First-principles data

compound & space group & case & theory & remark & result \\
\hline
zinc-blende GaAs & - & calcium atom occupying a gallium lattice site (CaGa), N$_{defect}$ = 1e20 cm^-3, charge state -1, free-carrier scattering omitted & PBEsol (partly with r²SCAN force constants) + T-matrix and Boltzmann transport & the same calculation in r2SCAN missed its lab check on dopants that give free carriers; the defect's scattering is probably a little low; from a small supercell, whose images affect the defect strongly & LTC at 300 K with the defect modelled solely by changes in interatomic force constants 16.8 W/(m K) \\
alpha-Al$_2$O$_3$ & No. 167 & hafnium atom occupying an aluminum lattice site (HfAl), defect charge +1, conc. 1E20 cm-3, w/o free-carrier scattering, directional avg. & r²SCAN + T-matrix and Boltzmann transport & this method missed its lab check on dopants that give free carriers; the defect's scattering is probably a little low; may not be converged in the phonon mesh & LTC at 300 K with the defect modelled solely by changes in interatomic force constants 33.9 W/(m K) \\
beta-Ga2O3 & C2/m & P on O's site, threefold (two tetrahedral Ga neighbors) O site, charge -1, P relaxed off the site, no free-carrier scattering, 1e20 defects/cm³, averaged over directions & PBEsol (partly with r²SCAN force constants) + T-matrix and Boltzmann transport & the same calculation in r2SCAN missed its lab check on dopants that give free carriers & lattice thermal conductivity κ$_L$ at 300 K in the mass-only approximation for defect scattering 16.8 W/(m K) \\
4H-SiC & - & phosphorus atom occupying a silicon lattice site (PSi), defects of charge +1 on quasi-cubic Si sites of the 4H lattice, mean over crystal directions, ignoring scattering by free carriers & HSE06 (partly with r²SCAN force constants) + T-matrix and Boltzmann transport & the same calculation in r2SCAN missed its lab check on dopants that give free carriers; the defect's scattering is probably a little low & lattice heat conductivity for 1 × 10¹⁷ defects per cubic centimetre at 300 K 472 W/(m K); phonon heat conductivity for 1 × 10¹⁸ defects per cubic centimetre at 300 K 471 W/(m K); phonon thermal conductivity at 300 K and a defect density of 1 × 10¹⁹ cm⁻³ 469 W/(m K); phononic thermal conductivity at 300 K with 1 × 10²⁰ defects per cubic centimeter 452 W/(m K); κ$_L$ at 300 K with 1 × 10²¹ defects/cm³ 359 W/(m K) \\
3C-GaP & - & carbon atom occupying a gallium lattice site (CGa), q = -1, C relaxed off-site, no electron–phonon scattering, defect density 1e20 cm⁻³ & PBEsol (partly with r²SCAN force constants) + T-matrix and Boltzmann transport & the same calculation in r2SCAN missed its lab check on dopants that give free carriers; from a small supercell, whose images affect the defect strongly & lattice thermal conductivity κ$_L$ at 300 K in the mass-only approximation for defect scattering 65.4 W/(m K) \\
diamond cubic Si & No. 227 & substitutional gold dopant (AuSi), q = +1, without phonon-carrier scattering & PBEsol (partly with r²SCAN force constants) + T-matrix and Boltzmann transport & the same calculation in r2SCAN missed its lab check on dopants that give free carriers; rough, as its electronic state depends on the k-points; the force constants are rough; sensitive to a small gap between the defect's levels & lattice heat conductivity for 1 × 10¹⁷ defects per cubic centimetre at 300 K 126 W/(m K); phonon heat conductivity for 1 × 10¹⁸ defects per cubic centimetre at 300 K 107 W/(m K); phonon thermal conductivity at 300 K and a defect density of 1 × 10¹⁹ cm⁻³ 67.8 W/(m K); phononic thermal conductivity at 300 K with 1 × 10²⁰ defects per cubic centimeter 26.2 W/(m K); κ$_L$ at 300 K with 1 × 10²¹ defects/cm³ 5.73 W/(m K) \\
ZnInGaO$_4$ & No. 160 & silicon atom occupying a gallium lattice site (SiGa), modeled as ordered, 1 x 10^20 defects per cm^3 of charge +1, ignoring phonon scattering by free carriers, mean over all directions & HSE06 (partly with r²SCAN force constants) + T-matrix and Boltzmann transport & the same calculation in r2SCAN missed its lab check on dopants that give free carriers; the defect's scattering is probably a little low; the real, disordered material conducts heat much less well & κ$_{ph}$ at 300 K for a 20 nm phonon-boundary scattering length 5.52 W/(m K); κ$_{ph}$ at 300 K for a 100 nm phonon-boundary scattering length 9.99 W/(m K); κ$_{ph}$ at 300 K for a 1000 nm phonon-boundary scattering length 17.1 W/(m K) \\
monoclinic ZrO$_2$ & - & antimony atom occupying a zirconium lattice site (SbZr), charge state +1, free-carrier scattering neglected, defect concentration 1×10²⁰ cm⁻³, lattice parameters a < b < c & HSE06 (partly with r²SCAN force constants) + T-matrix and Boltzmann transport & the same calculation in r2SCAN missed its lab check on dopants that give free carriers; the defect's scattering is probably a little low; the host's anharmonic force constants fit less well than usual & a-axis phonon thermal conductivity at 300 K 8.84 W/(m K); b-axis lattice thermal conductivity κ$_{lat}$ at 300 K 10.7 W/(m K); κ$_{ph}$ (⊥ ab, T = 300 K) 8.02 W/(m K) \\
beta-Si$_3$N$_4$ & - & interstitial hydrogen (H$_\text{i}$), q = -1, without phonon-carrier scattering, orientational average & PBEsol (partly with r²SCAN force constants) + T-matrix and Boltzmann transport & the same calculation in r2SCAN missed its lab check on dopants that give free carriers; the defect's scattering is probably a little low; this method makes the pure crystal's conductivity far too high & lattice heat conductivity for 1 × 10¹⁷ defects per cubic centimetre at 300 K 163 W/(m K); phonon heat conductivity for 1 × 10¹⁸ defects per cubic centimetre at 300 K 162 W/(m K); phonon thermal conductivity at 300 K and a defect density of 1 × 10¹⁹ cm⁻³ 154 W/(m K); phononic thermal conductivity at 300 K with 1 × 10²⁰ defects per cubic centimeter 112 W/(m K); κ$_L$ at 300 K with 1 × 10²¹ defects/cm³ 50.1 W/(m K) \\
AlSb & No. 216 & arsenic atom occupying an aluminum lattice site (AsAl), electrically neutral, 1x10^20 defects/cc & PBEsol (partly with r²SCAN force constants) + T-matrix and Boltzmann transport & the same calculation in r2SCAN missed its lab check; from a small supercell, whose images affect the defect strongly & lattice thermal conductivity κ$_L$ at 300 K in the mass-only approximation for defect scattering 33.8 W/(m K); LTC at 300 K with the defect modelled solely by changes in interatomic force constants 17.9 W/(m K) \\
rutile GeO2 & P42/mnm & Sb on Ge's site, charge +1, no free-carrier scattering, 1e20 defects/cm³, averaged over directions & PBEsol (partly with r²SCAN force constants) + T-matrix and Boltzmann transport & the same calculation in r2SCAN missed its lab check on dopants that give free carriers; the defect's scattering is probably a little low & κ$_{ph}$ at 300 K for a 20 nm phonon-boundary scattering length 13.1 W/(m K); κ$_{ph}$ at 300 K for a 100 nm phonon-boundary scattering length 22.9 W/(m K); κ$_{ph}$ at 300 K for a 1000 nm phonon-boundary scattering length 34.0 W/(m K) \\
C & Fd-3m & Sc on C's site, charge +1, no free-carrier scattering & PBEsol (partly with r²SCAN force constants) + T-matrix and Boltzmann transport & the same calculation in r2SCAN missed its lab check on dopants that give free carriers; rough, as it's largely extrapolated to long waves; rough, as its electronic state depends on the k-points; rough, as it relaxed to another structure than r2SCAN's; that move may be an artifact of one k-point; rough, as its distortion may be an artifact of one k-point & κ$_L$ at 300 K with 1 × 10²¹ defects/cm³ 144 W/(m K) \\
cubic BAs & No. 216 & interstitial zinc (Zn$_\text{i}$), q = +2, without phonon-carrier scattering & PBEsol (partly with r²SCAN force constants) + T-matrix and Boltzmann transport & the same calculation in r2SCAN missed its lab check on dopants that give free carriers & lattice heat conductivity for 1 × 10¹⁷ defects per cubic centimetre at 300 K 1220 W/(m K); phonon heat conductivity for 1 × 10¹⁸ defects per cubic centimetre at 300 K 1000 W/(m K); phonon thermal conductivity at 300 K and a defect density of 1 × 10¹⁹ cm⁻³ 433 W/(m K); phononic thermal conductivity at 300 K with 1 × 10²⁰ defects per cubic centimeter 130 W/(m K); κ$_L$ at 300 K with 1 × 10²¹ defects/cm³ 52.5 W/(m K) \\
wurtzite GaN & No. 186 & phosphorus atom occupying a nitrogen lattice site (PN), uncharged defects at 1E20/cm3, mean over crystal directions & HSE06 (partly with r²SCAN force constants) + T-matrix and Boltzmann transport & the same calculation in r2SCAN missed its lab check & κ$_{ph}$ at 300 K for a 20 nm phonon-boundary scattering length 17.9 W/(m K); κ$_{ph}$ at 300 K for a 100 nm phonon-boundary scattering length 42.4 W/(m K); κ$_{ph}$ at 300 K for a 1000 nm phonon-boundary scattering length 90.3 W/(m K) \\
GaSb-I & - & tellurium atom occupying an antimony lattice site (TeSb), N$_{defect}$ = 1e20 cm^-3, charge state +1, free-carrier scattering omitted & r²SCAN + T-matrix and Boltzmann transport & this method missed its lab check on dopants that give free carriers & lattice thermal conductivity κ$_L$ at 300 K in the mass-only approximation for defect scattering 36.2 W/(m K) \\
bixbyite In2O3 & Ia-3 & As on O's site, charge +1, As relaxed off the site, no free-carrier scattering & HSE06 (partly with r²SCAN force constants) + T-matrix and Boltzmann transport & the same calculation in r2SCAN missed its lab check on dopants that give free carriers; the defect's scattering is probably a little low; rough, as it's largely extrapolated to long waves & κ$_L$ at 300 K with 1 × 10²¹ defects/cm³ 5.21 W/(m K) \\
wurtzite AlN & P63mc & Au on Al's site, charge +1, 3 unpaired electrons, no free-carrier scattering, 1e20 defects/cm³, averaged over directions & r²SCAN + T-matrix and Boltzmann transport & this method missed its lab check on dopants that give free carriers; leaves out scattering by the defect's spin or reorientation & lattice thermal conductivity κ$_L$ at 300 K in the mass-only approximation for defect scattering 120 W/(m K) \\
zinc-blende InP & F-43m & I on P's site, charge +2, no free-carrier scattering, 1e20 defects/cm³ & HSE06 (partly with r²SCAN force constants) + T-matrix and Boltzmann transport & the same calculation in r2SCAN missed its lab check on dopants that give free carriers; the defect's scattering is probably a little low & κ$_{ph}$ at 300 K for a 20 nm phonon-boundary scattering length 3.49 W/(m K); κ$_{ph}$ at 300 K for a 100 nm phonon-boundary scattering length 6.54 W/(m K); κ$_{ph}$ at 300 K for a 1000 nm phonon-boundary scattering length 10.9 W/(m K) \\
rutile SnO$_2$ & - & carbon atom occupying a tin lattice site (CSn), charge state 0, off-center C resembling a vacancy-interstitial pair, defect density 1e20 cm⁻³ & r²SCAN + T-matrix and Boltzmann transport & this method missed its lab check & 300 K lattice thermal conductivity k$_{⊥c}$ 21.4 W/(m K); lattice thermal conductivity along the c axis at 300 K 29.0 W/(m K) \\
zinc-blende AlAs & - & indium atom occupying an aluminum lattice site (InAl), electrically neutral, 1x10^20 defects/cc & r²SCAN + T-matrix and Boltzmann transport & this method missed its lab check & lattice thermal conductivity κ$_L$ at 300 K in the mass-only approximation for defect scattering 42.6 W/(m K); LTC at 300 K with the defect modelled solely by changes in interatomic force constants 74.7 W/(m K) \\
B1 MgO & - & sulfur atom occupying an oxygen lattice site (SO), electrically neutral & HSE06 (partly with r²SCAN force constants) + T-matrix and Boltzmann transport & the same calculation in r2SCAN missed its lab check & lattice heat conductivity for 1 × 10¹⁷ defects per cubic centimetre at 300 K 54.8 W/(m K); phonon heat conductivity for 1 × 10¹⁸ defects per cubic centimetre at 300 K 54.7 W/(m K); phonon thermal conductivity at 300 K and a defect density of 1 × 10¹⁹ cm⁻³ 53.0 W/(m K); phononic thermal conductivity at 300 K with 1 × 10²⁰ defects per cubic centimeter 43.2 W/(m K); κ$_L$ at 300 K with 1 × 10²¹ defects/cm³ 25.0 W/(m K) \\
wurtzite ZnO & - & carbon atom occupying a zinc lattice site (CZn), off-centre C configuration, q = +2, n$_{def}$ = 1 × 10^20 cm^-3, phonon–electron scattering omitted, directional avg. & r²SCAN + T-matrix and Boltzmann transport & this method missed its lab check on dopants that give free carriers; the defect's scattering is probably a little low; rough, as an atom is too loosely held to be harmonic & κ$_{ph}$ at 300 K for a 20 nm phonon-boundary scattering length 7.11 W/(m K); κ$_{ph}$ at 300 K for a 100 nm phonon-boundary scattering length 10.1 W/(m K); κ$_{ph}$ at 300 K for a 1000 nm phonon-boundary scattering length 12.5 W/(m K) \\
BN & No. 216 & interstitial iron (Fe$_\text{i}$), N$_{defect}$ = 1e20 cm^-3, charge state +2, free-carrier scattering omitted & PBEsol (partly with r²SCAN force constants) + T-matrix and Boltzmann transport & the same calculation in r2SCAN missed its lab check on dopants that give free carriers; the defect's scattering is probably a little low; from a small supercell, whose images affect the defect strongly; rough, as an atom is too loosely held to be harmonic & κ$_{ph}$ at 300 K for a 20 nm phonon-boundary scattering length 49.1 W/(m K); κ$_{ph}$ at 300 K for a 100 nm phonon-boundary scattering length 97.1 W/(m K); κ$_{ph}$ at 300 K for a 1000 nm phonon-boundary scattering length 133 W/(m K) \\
zinc-blende BP & F-43m & As on B's site, neutral & PBEsol (partly with r²SCAN force constants) + T-matrix and Boltzmann transport & the same calculation in r2SCAN missed its lab check; rough, as it's largely extrapolated to long waves; rough, as its electronic state depends on the k-points & κ$_L$ at 300 K with 1 × 10²¹ defects/cm³ 42.2 W/(m K) \\